DFT-PBEsol predicts that the (100) surface of TbRu2P2 (I4/mmm) (4.0 Å film) has a mean density of states in a window of roughly ±0.2 eV centred on E_F of 1.953 states/eV per atom, a spin polarization near the Fermi level of -60.48 % and a maximum spin magnetic moment on a single atom of 5.780 Bohr magnetons.
DFT (LDA) predicts that Mg5S4Se (No. 139) has an elastic stiffness coefficient c13 of 41.15 GPa, an elastic stiffness coefficient c33 of 157.1 GPa, an elastic stiffness coefficient c44 of 54.08 GPa, a VRH Poisson's ratio of 0.217, a longitudinal acoustic velocity (polycrystalline average) of 7.004 km/s and an isotropic aggregate V_S of 4.210 km/s.